Computed values

Crystal	Symmetry	Method	Optical constant k of the film at 248 nm	Film n at 248 nm
Sc2HfSe4 (scandium hafnium selenide)	No. 65	r²SCAN, with independent particles	1.39	2.72
Na2CuFeO4 (sodium copper iron oxide)	No. 10	r²SCAN+U with the gap of HSE06, with independent particles	0.69	1.84
Sr5Bi3O12	P-1	r²SCAN, with independent particles	0.34	1.98
WSbAsO6	No. 38	r²SCAN with the gap of HSE06, with independent particles	0.38	2.80
discandium carbide	No. 164	r²SCAN+D4, with independent particles	1.86	1.80
BiRuO4 (bismuth ruthenium oxide)	No. 15	r²SCAN with the gap of HSE06, with independent particles	1.01	2.14
Sc6SbO12	No. 148	r²SCAN, with independent particles	0.07	2.52
Cu3RuO6	R-3	r²SCAN, with independent particles	1.33	1.70
YNb6Sn6	P6/mmm	r²SCAN, with independent particles	2.69	2.49
Zr2PdSb3 (zirconium palladium antimonide)	No. 115	r²SCAN, with independent particles	2.91	1.86
intermetallic Fe3Co	No. 123	r²SCAN, with independent particles	2.65	1.13
Cu2TiTe3 (copper titanium telluride)	No. 12	r²SCAN+rVV10, with independent particles	1.66	2.52
infinite-layer CaCuO2	-	r²SCAN+U with the gap of HSE06, with independent particles	0.67	1.97
intermetallic CaHg2Cd	No. 225	r²SCAN+rVV10, with independent particles	2.15	0.76
wurtzite-stannite Cu2MnSiS4	-	r²SCAN with the gap of HSE06, with independent particles	0.83	2.93
GdScGe	I4/mmm	r²SCAN, with independent particles	2.04	2.15
Ba3Cd2Bi2Sb2 (barium cadmium bismuth antimonide)	No. 12	r²SCAN+rVV10, with independent particles	2.18	1.49
Er7Au2Te2 (erbium gold telluride)	No. 12	r²SCAN+rVV10, with independent particles	1.72	2.27
SrBi6V4O20 (strontium bismuth vanadium oxide)	No. 2	r²SCAN with the gap of HSE06, with independent particles	0.66	2.84
intermetallic Fe5Ni2	No. 139	r²SCAN, with independent particles	2.49	1.24
La3SnTe2	C2/c	r²SCAN+rVV10, with independent particles	2.06	2.06
Ba6Ag2Zn	Fmmm	r²SCAN, with independent particles	1.40	1.04
intermetallic Hf4NiIr	No. 97	r²SCAN, with independent particles	2.37	2.05
intermetallic Zr6ZnBi2	No. 189	r²SCAN, with independent particles	2.15	2.03